First-principles data

compound & symmetry & system & method & calculated lowest direct band-gap energy E_dir [eV] \\
\hline
hexagonal CHI3 & P63 & external pressure of 3 GPa & DFT (LDA) & 1.662 \\
triclinic C12H18Cd2Cl4N6Te2 & P-1 & - & B1WC & 2.935 \\